| Crystal | Space group | Case | Method | Remark | Substitution energy [eV] |
|---|---|---|---|---|---|
| barium digermanide | No. 62 | Sr-for-Ba substitution (9-fold site), sublattice concentration 1/16 | PET-OMat-S (machine-learned potential) | - | 0.13 |
| Rh<sub>2</sub>CuAl | No. 225 | Zn-for-Cu substitution, sublattice concentration 1/8 | HSE06 | - | -1.42 |
| plumboselite (Pb3SeO5) | Cmc21 | Te substituting for Se, 1 in 4 | r²SCAN+rVV10 | - | -0.31 |
| V3Al | Pm-3n | Pd substituting for Al, 1 in 8 | MACE-MPA-0 (machine-learned potential) | - | -0.30 |
| Ga3Al2N4P | Cm | Ge substituting for Ga (next to 4 N), 1 in 9 | SOGGA | - | 1.90 |
| AlH3 | Cmcm | Zn substituting for Al (site 1 of 2), 1 in 18 | r2SCAN | - | 3.08 |
| hcp cobalt | No. 194 | substitutional Ga dopant, sublattice concentration 1/36 | r2SCAN | - | -0.15 |
| NbPd5Ag2 | I4/mmm | Pt substituting for Pd (next to 4 Ag, 2 Nb and 6 Pd), 1 in 20 | r²SCAN+D3(BJ)-ATM | - | -0.23 |
| CaHBr<sub>2</sub> | No. 2 | Cl-for-Br substitution (site 2 of 2), sublattice concentration 1/16 | HSE06 | - | -0.41 |
| ordered Hf<sub>0.5</sub>Zr<sub>1.5</sub>N | No. 38 | O-for-N substitution (next to 1 Hf and 5 Zr), sublattice concentration 1/8 | PBEsol | - | -1.56 |
| hexagonal delafossite ScCuO<sub>2</sub> | - | vanadium-for-Sc substitution, sublattice concentration 1/8 | r²SCAN+rVV10 | doubtful: the run may have ended in a false, metastable or unconverged electronic or spin state | 3.40 |
| kesterite copper zinc germanium sulfide | - | Se-for-Ge substitution, sublattice concentration 1/4 | PBEsol | - | 2.54 |
| RuIrCu2Al8 | P422 | Ag substituting for Cu (next to 8 Al and 2 Ru), 1 in 8 | SevenNet-0 (machine-learned potential) | - | 0.57 |
| CaAg<sub>2</sub>Se<sub>2</sub> | No. 164 | Zn-for-Ag substitution, sublattice concentration 1/12 | r2SCAN | - | 0.78 |
| V<sub>2</sub>MoIr | No. 225 | W-for-vanadium substitution, sublattice concentration 1/16 | r2SCAN | - | 1.16 |
| rutile SnO2 | P42/mnm | Ru substituting for Sn, 1 in 8 | r2SCAN | - | 2.43 |